Calculated properties

With DFT (LDA), we obtain for a ZnAg₃(0001) slab in #194 (thickness t = 11.6 Å) (remark: doubtful) a density of electronic states g(E) within roughly 0.2 eV on either side of the Fermi level of 0.364 states/eV per atom.
With DFT-PBE, we obtain for the (100) surface of palladium diselenide (PdSe₂) in #205 (thickness t = 12.4 Å) a density of electronic states g(E) within roughly 0.2 eV on either side of the Fermi level of 0.456 states/eV per atom.
With DFT-PBE, we obtain for NbH in I4/mmm a density of electronic states g(E) within roughly 0.2 eV on either side of the Fermi level of 0.530 states/eV per atom and a mean Fermi speed of 4.762 10⁵ m/s.
Calculations on an ultrathin sheet of TaWSe₄ in #12 (2 monolayers) with DFT (LDA) yield a density of electronic states g(E) within roughly 0.2 eV on either side of the Fermi level of 0.539 states/eV per atom.
With r²SCAN+rVV10, we obtain for a Mo₃Al(010) slab in #71 (thickness t = 8.8 Å) a density of electronic states g(E) within roughly 0.2 eV on either side of the Fermi level of 0.805 states/eV per atom.
Calculations on a Sn₃CGe₂(11-20) slab in #156 (thickness t = 6.2 Å) with PBE+rVV10L (remark: doubtful) yield a density of electronic states g(E) within roughly 0.2 eV on either side of the Fermi level of 0.292 states/eV per atom.
With optB88-vdW, we obtain for Ti2HfCN2 in P-3m1 a density of electronic states g(E) within roughly 0.2 eV on either side of the Fermi level of 0.327 states/eV per atom.
Calculations on a slab model of the (311) surface of strontium (Sr) (thickness t ≈ 8 Å) with DFT (LDA) yield a density of electronic states g(E) within roughly 0.2 eV on either side of the Fermi level of 1.438 states/eV per atom.